Computed values

crystal  space group  functional  remark  enthalpy of mixing ΔH_mix from the I4/mmm end members Sc4Sn2N and Sc4Ge2N [meV/atom]
ordered Sc4Sn0.5Ge1.5N  No. 38  HSE03  doubtful: it includes the strain energy of another functional's geometry  12.20